DFT results

zinc substituting for aluminum at the 180-degree domain wall on (11-20) in wurtzite AlN, armchair inversion domain boundary, defect charge state -1, one defect per 107 Å² of wall area, wall kept planar as it moves by LDA on r²SCAN+rVV10 geometries (remark: not checked against measurements) -> activation energy for motion of an equal area of pristine domain wall 1.946 eV
amorphous Si3N4 with 4.3×10¹⁴ cm⁻² NH2 and 4.3×10¹⁴ cm⁻² NH, reaction BuSH → SBu* + H* (by S-H scission, opening one of the surface's Si-N bonds; BuSH = butanethiol), surface cell area 1.16 nm² by optB88-vdW//r²SCAN+rVV10 (remark: r2SCAN+rVV10 missed its lab check on barriers; its edge-sharing tetrahedra may be unusually reactive; one patch of a glass that a learned potential made; the slab has a lower form) -> transition-state energy relative to the adsorbed state 0.76 eV, energy of the transition state with respect to the separated reactants -0.11 eV
Si3H8 adsorbed on the clean Cu(111) surface, molecular adsorption, coverage 1.14 nm⁻² by r²SCAN+rVV10 (remark: this method missed its lab check; partly dissociated, with a bond stretched by over 18%) -> adsorption energy, defined as E(adsorbate/surface) − E(surface) − E(free adsorbate) -2.05 eV
conversion of adsorbed AlCl2 and adsorbed NiCl2 into adsorbed AlCl3 and adsorbed NiCl on Al/Ni-terminated NiAl(110) by harmonic transition-state theory on rev-vdW-DF2 (remark: this method missed its lab check on barriers; the saddle is only one stage's, and another may be higher; DFT didn't follow the whole path) -> log10 of the forward rate constant in s⁻¹ at 200 °C, per site at unit coverages 8.7, log10 of the forward rate constant in s⁻¹ at 300 °C, per site at unit coverages 9.3, log10 of the forward rate constant in s⁻¹ at 400 °C, per site at unit coverages 9.7, log10 of the reverse rate constant in s⁻¹ at 300 °C, per site at unit coverages 8.8
the reaction RhCp(CO)* → Rh(CO)* + (Cp)* on Al/Rh-terminated RhAl(110) by harmonic transition-state theory on optB88-vdW//rev-vdW-DF2 (remark: the same calculation in rev-vdW-DF2 missed its lab check on barriers) -> decadic logarithm of the forward rate coefficient in s⁻¹ at 200 °C 4.9, decadic logarithm of the forward rate coefficient in s⁻¹ at 300 °C 6.3, decadic logarithm of the forward rate coefficient in s⁻¹ at 400 °C 7.4, log10 of the reverse rate constant in s⁻¹ at 300 °C, per site at unit coverages 11.2
SiF3N(CH3)2 dissociation into N(CH3)2 and SiF3 on the Si-terminated (011) surface of IrSi (lattice axes b < a < c) by r²SCAN+rVV10//rev-vdW-DF2 (remark: the same calculation in rev-vdW-DF2 missed its lab check) -> forward activation barrier from the adsorbed reactant 0.18 eV, transition-state energy referenced to the vapor-phase reactant -1.09 eV
YAu [Cmcm], r2SCAN structure, axes a < c < b by r²SCAN -> ballistic-limit conductance per cross-sectional area, current crossing the (111) plane 0.505 ×10¹⁵ S/m²
cyclo[CH2CH2CH2CHCHCH] adsorbed on Si-terminated TiSi(210) (axes b < c < a) by rev-vdW-DF2 (remark: this method missed its lab check) -> formation energy referenced to gas-phase CH4 and H2 4.85 eV
adsorbed Ni(c-CCHCHCHCH)(CH2CHCH2) on Ni(111) by rev-vdW-DF2 -> nearest-neighbor distance from adsorbate Ni to surface Ni 2.39 Å, shortest C-Ni distance (adsorbate C, surface Ni) 1.97 Å, r_max(Ni–C), adsorbate-internal bonds 2.11 Å, r_max(C–C), adsorbate-internal bonds 1.48 Å
the gas-phase dissociative electron attachment e⁻ + SiH3(OCH2CF3) → SiH2(OCH2CF3) + H⁻ by B2GP-PLYP-D3(BJ)//ωB97X-D3(BJ) (remark: not checked against measurements) -> thermochemical threshold Eth(0 K) 3.34 eV
1L-HfS2 on polar 1L-Ga2S3 (α-In2Se3 type), 1×1 on 1×1 unit cells, mismatch taken up by the polar layer, its dipole directed away from HfS2, which is on the side with sixfold coordination by rev-vdW-DF2 (remark: not checked against measurements) -> valence band edge Ev of HfS2 referenced to the vacuum level beneath the polar layer -5.150 eV, CB offset of HfS2 measured from the polar layer's CB edge -0.163 eV, E_CBM(HfS2) − E_vac(below the polar layer) -4.023 eV
Si, nearest-neighbor Pt_{Si}–Ga_{Si} pair, total magnetization (μB): 1 for q = 0, 0 for q = -1 by HSE06 (remark: the spin is unsure; such values missed their lab check) -> ΔE_rel at q = 0, initial geometry q = -1 0.18 eV, S (q = 0, from the q = -1 geometry) 14, ħω_eff, charge state q = 0, along the 0/-1 configuration coordinate 13 meV, ΔE_rel at q = -1, initial geometry q = 0 0.18 eV, S (q = -1, from the q = 0 geometry) 14, ħω_eff, charge state q = -1, along the 0/-1 configuration coordinate 13 meV
transition state for diffusion of F into the Al-terminated γ-TiAl(110) surface, indices of the four-atom cell, 1.5 F atoms/nm², between its most stable site up to 2.15 Å deep and that 2.15 to 5 Å deep by rev-vdW-DF2 -> height h of F above the top atoms of the bare surface -3.52 Å, distance from the fluorine atom to its nearest aluminum neighbor 1.80 Å, distance from the fluorine atom to its nearest titanium neighbor 2.03 Å, net Bader charge of F -1.00 e
the gas-phase ion-pair formation e⁻ + Ir(acac)(C2H4) → Ir(C2H4)⁺ + acac⁻ + e⁻, acac: acetylacetonato by B2GP-PLYP-D3(BJ)//ωB97X-D3(BJ) (remark: not checked against measurements) -> thermochemical threshold Eth(0 K) 8.63 eV
SrHfO3 perovskite, biaxially strained (001) film, ε = +3%, Pnma structure, pseudocubic axes apc ≤ bpc by PBEsol on r²SCAN+rVV10 geometries (remark: this method missed its lab check) -> ε∞ along a 4.47, ion-clamped dielectric constant along b 4.47, cc component of the high-frequency dielectric tensor ε∞ 4.40
gaseous NiCl2(NH3) by ωB97M-V//PBE0-D3(BJ) -> E(BS singlet) − E(triplet) 46.6 kJ mol⁻¹
Pd2Si [P-62m], Pd_Si-V_Si pair by r²SCAN (remark: not checked against measurements; a lower path may exist; may not be converged with the cell's size; the crystal distorts easily, so it may depend on the cell) -> pressure derivative of the migration enthalpy, ∂Hm/∂p, for jumps within the basal plane 9.2 Å³, modulus of the saddle-point imaginary phonon frequency for migration perpendicular to the c axis 2.0 THz
gaseous SnMe4 by PBE0-D3(BJ) -> Sn-C bond length (central atom to ligand) 2.149 Å, intrinsic atomic orbital charge on the central Sn 1.19 e, QTAIM charge on the central Sn 1.61 e
HCOO* on Ru(0001), supercell area of 1.02 nm² by RPBE//rev-vdW-DF2 -> coverage-dependent average formation energy per adsorbate, θ = 9.8 nm⁻², relative to H2O, CH4 and H2 in the gas phase 2.39 eV
low-density a-InGaZnO4 (ρ = 5.53 g/cm³), In atom (bonded to 4 O at 2.04 to 2.13 Å), pristine, quenched model 3 by r²SCAN with semicore states (remark: such values missed their lab check, which had only other elements; a learned potential made the glass) -> ¹¹⁵In quadrupolar coupling constant C_Q -222 MHz
reaction of adsorbed H2 with adsorbed F to form adsorbed HF and adsorbed H on molybdenum (321) by r²SCAN+rVV10//rev-vdW-DF2 (remark: not checked against measurements) -> reaction energy for separately adsorbed reactants and products 1.14 eV
the a fault with a vector of about [0.43 -0.36 0.5], which began as the Al-rich antiphase boundary on (2 1 0) with displacement vector 1/2[1 -1 1] in CsCl-type IrAl by LAK + Landauer transport (remark: the same calculation in r2SCAN missed its lab check on pure metals' clean boundaries; it slid to another displacement vector as it relaxed) -> RA product 5.62 fΩ m², 1 − T̄ (T̄ = mean electron transmission probability) 61.4 %, Landauer G/A 0.1092 ×10¹⁵ S/m²
gas-phase reaction Ge(CH2SiMe3)Cl3 → GeCl3 + CH2SiMe3 by a collision-limit estimate on CCSD(T)//PBE0-D3(BJ) (remark: not checked against measurements) -> log₁₀ of the upper-bound high-pressure-limit rate coefficient in s⁻¹ at 200 °C -17.4, log₁₀ of the upper-bound high-pressure-limit rate coefficient in s⁻¹ at 300 °C -10.8, log₁₀ of the upper-bound high-pressure-limit rate coefficient in s⁻¹ at 400 °C -6.1
amorphous In-Ga-Zn-O (In:Ga:Zn = 5:1:3), O atom (of a hydroxyl; neighbours In at 2.16 Å (which has 6 O), In at 2.17 Å (6 O), In at 2.38 Å (5 O); H at 1.003 Å; 1.0 Å from the defect) at interstitial H (charge +1; as a hydroxyl; nearest metals Zn at 2.4 Å, In at 2.7 Å, In at 2.9 Å, In at 2.9 Å and In at 2.9 Å) by LAK on r²SCAN geometries (remark: such values missed their lab check; a learned potential made the glass; includes a lasting rearrangement of the glass) -> oxygen-17 quadrupolar coupling C_Q -4.61 MHz, quadrupolar asymmetry 0.68